We ran r2SCAN+rVV10 on C6H4N2S2 [P21/c] and found that its conduction-band effective mass is 3.70 m0. We ran r2SCAN+U on BaHo₂NiO₅ [Immm, orthorhombic] and found that its conduction-band effective mass is 0.76 m0. We ran r2SCAN+rVV10 on RbAg₂VCl₈ [P1̄, triclinic] and found that its conduction-band effective mass is 4.50 m0. We ran r2SCAN+rVV10 on CdZnTeSe [R3m, rhombohedral] and found that its conduction-band effective mass is 0.12 m0. When Tl₂Cd₂(SO₄)₃ [P2₁2₁2₁, orthorhombic] is calculated with r2SCAN meta-GGA, the conduction-band effective mass is 3.40 m0. When MnW₃(PO₄)₆ [R3, rhombohedral] is calculated with r2SCAN+U, the conduction-band effective mass is 3.30 m0. When Mg₂MnSbO₆ [P2₁/m, monoclinic] is calculated with r2SCAN+U, the conduction-band effective mass is 2.00 m0. We ran r2SCAN meta-GGA on Li7IrO6 [R3] and found that its conduction-band effective mass is 31.00 m0. When Pb₄Te₃I₂ [C2/m, monoclinic] is calculated with r2SCAN+rVV10, the conduction-band effective mass is 0.30 m0. We ran r2SCAN+rVV10 on Cu₃(SeO₃)₂F₂ [C2/m, monoclinic] and found that its conduction-band effective mass is 13.00 m0. We ran r2SCAN+rVV10 on C₁₃H₁₁N [Pc, monoclinic] and found that its conduction-band effective mass is 4.20 m0.